Ca2HgBr6 [C2/m], neutral Ca vacancy, 27-atom cell
functional: rVV10
total spin moment per cell: 2 Bohr magnetons
largest on-site spin moment: 0.362 Bohr magnetons

MgMnSi [P4/nmm], (100) surface, 7.6 Å film
functional: r²SCAN
total magnetic moment per atom: 1.19 Bohr magnetons per atom

CoGa4Al [I4/mcm], neutral Al-on-Ga antisite, 24-atom cell
functional: r²SCAN
electronic density of states near the Fermi level (within about 0.4 eV): 0.363 states/eV per atom

W4S4TeSe3 [Cm]
functional: r²SCAN+D3(BJ)
electron effective mass m*: 0.41 m0